{"formula": "tetragonal VHf5Si4", "sg": "P4/m, No. 83", "xc": "DFT-r2SCAN", "free-carrier plasma frequency [eV]": 2.17, "√⟨v_F²⟩ [×10⁵ m/s]": 2.84, "bulk resistivity × electron mean free path [×10⁻¹⁶ Ω m²]": 31.9, "minimum plasma energy ħω_p [eV]": 2.05, "maximum plasma energy ħω_p [eV]": 2.23, "resistivity scaling figure of merit ρλ for the best axis [×10⁻¹⁶ Ω m²]": 31.2}
{"formula": "orthorhombic MgAgTe2", "sg": "Amm2, No. 38", "xc": "r²SCAN+rVV10", "free-carrier plasma frequency [eV]": 3.49, "√⟨v_F²⟩ [×10⁵ m/s]": 5.63, "bulk resistivity × electron mean free path [×10⁻¹⁶ Ω m²]": 25.5, "minimum plasma energy ħω_p [eV]": 1.75, "maximum plasma energy ħω_p [eV]": 4.41, "resistivity scaling figure of merit ρλ for the best axis [×10⁻¹⁶ Ω m²]": 17.9}
{"formula": "K2CrI4", "sg": "I4/mmm", "xc": "r²SCAN+U+rVV10", "free-carrier plasma frequency [eV]": 1.71, "√⟨v_F²⟩ [×10⁵ m/s]": 6.50, "bulk resistivity × electron mean free path [×10⁻¹⁶ Ω m²]": 113, "minimum plasma energy ħω_p [eV]": 0.27, "maximum plasma energy ħω_p [eV]": 2.08, "resistivity scaling figure of merit ρλ for the best axis [×10⁻¹⁶ Ω m²]": 75.9}
{"formula": "TaPtZn", "sg": "P-62m", "xc": "DFT-r2SCAN", "free-carrier plasma frequency [eV]": 3.45, "√⟨v_F²⟩ [×10⁵ m/s]": 3.85, "bulk resistivity × electron mean free path [×10⁻¹⁶ Ω m²]": 19.0, "minimum plasma energy ħω_p [eV]": 1.83, "maximum plasma energy ħω_p [eV]": 5.38, "resistivity scaling figure of merit ρλ for the best axis [×10⁻¹⁶ Ω m²]": 8.78}